DFT results

Task: estimate the r2SCAN result for MgZrRhIn [F-43m].
Answer: CBM effective mass 0.75 mₑ

Task: estimate the vdW-DF3-opt1 result for SiC3N4 [Pm].
Answer: CBM effective mass 0.76 mₑ

Task: estimate the PBEsol result for Ag2InGaS4 [C2/m].
Answer: CBM effective mass 0.17 mₑ

Q: What does r2SCAN give for Ca2ScBiO6 [P2_1/c]?
A: The CBM effective mass is 0.73 mₑ.

Q: What does r2SCAN give for Rb2AgCoCl6 [P-3m1]?
A: The CBM effective mass is 1.95 mₑ.

Q: What does rVV10 give for an ultrathin sheet of InBiS [C2/m] (2-layer stack)?
A: The CBM effective mass is 0.14 mₑ.

Q: What does rVV10 give for USeO5 [P2_1/m] (remark: doubtful)?
A: The CBM effective mass is 6.71 mₑ.

Task: estimate the r²SCAN+D3(BJ) result for an ultrathin sheet of CaS2C2O6F6 [R-3] (layer count 1).
Answer: CBM effective mass 0.68 mₑ

Q: What does mTASK give for NaAg4Cl5 [I4/mmm]?
A: The CBM effective mass is 0.35 mₑ.

Task: estimate the r²SCAN+rVV10 result for an ultrathin sheet of YSiTe3 [P-31m] (2-layer stack).
Answer: CBM effective mass 0.35 mₑ

Task: estimate the r2SCAN result for MgTlO6I [P312].
Answer: CBM effective mass 0.23 mₑ

Q: What does r²SCAN+D3(BJ) give for a sheet of BaSe2O5 [C2/c] (2 layers)?
A: The CBM effective mass is 2.64 mₑ.

Task: estimate the vdW-DF2 result for Ge3As2P [C2/m].
Answer: CBM effective mass 0.16 mₑ

Task: estimate the r²SCAN+D3(BJ) result for In2Al5GaTeSe3S4 [Cm] (remark: doubtful).
Answer: CBM effective mass 0.47 mₑ

Task: estimate the r2SCAN result for K4ZnSb2 [R-3m].
Answer: CBM effective mass 0.25 mₑ

Q: What does HSE06 give for SrAl2As2 [P6_3/mmc]?
A: The CBM effective mass is 0.31 mₑ.

Q: What does rSCAN give for Al2PBi [I-42d] (remark: doubtful)?
A: The CBM effective mass is 0.32 mₑ.

Q: What does r2SCAN give for Rb2GeClIBr2 [Immm]?
A: The CBM effective mass is 0.12 mₑ.

Q: What does GLLB-SC give for Y2C3N6 [C2/m]?
A: The CBM effective mass is 0.94 mₑ.

Task: estimate the r2SCAN result for Zr3Ni4As2Sb2 [I-42m].
Answer: CBM effective mass 0.43 mₑ

Q: What does LDA give for CsNa2TaS4 [I-42m]?
A: The CBM effective mass is 0.97 mₑ.

Q: What does r2SCAN give for Ga3PAsSb [Cmc2_1]?
A: The CBM effective mass is 0.10 mₑ.

Task: estimate the BEEF-vdW result for K2In2AsP [P-1].
Answer: CBM effective mass 0.20 mₑ

Q: What does AM05 give for Sr2SiO4 [Fddd]?
A: The CBM effective mass is 0.42 mₑ.

Task: estimate the HSE06+D3 result for a sheet of ZrSnS4 [C2/c] (1 layer).
Answer: CBM effective mass 0.49 mₑ

Task: estimate the LAK result for In3AlGa2As3Sb3 [P31m] (remark: doubtful: the gap is so narrow that the bands may be inverted).
Answer: CBM effective mass 0.03 mₑ

Task: estimate the r²SCAN+D3(BJ) result for an ultrathin sheet of HfZrS3Se [C2/m] (layer count 1).
Answer: CBM effective mass 0.41 mₑ

Task: estimate the r2SCAN result for Sr4Zn4BiAs3F4 [I4mm].
Answer: CBM effective mass 0.22 mₑ

Q: What does rev-vdW-DF2 give for an ultrathin sheet of HfSHBr [R3m] (2-layer stack) (remark: doubtful: the result may have an error that comes from the set-up or the analysis)?
A: The CBM effective mass is 2.54 mₑ.

Q: What does PBEsol give for CaYAsS [R3m] (remark: doubtful: the gap is so narrow that the bands may be inverted)?
A: The CBM effective mass is 0.26 mₑ.

Task: estimate the PBEsol result for CuGa2S3Br [P1] (remark: doubtful: it relaxed to a cell whose proportions differ from the given one's by over 8%).
Answer: CBM effective mass 0.21 mₑ

Task: estimate the PBEsol result for SrPbZr3O8 [Cm].
Answer: CBM effective mass 1.66 mₑ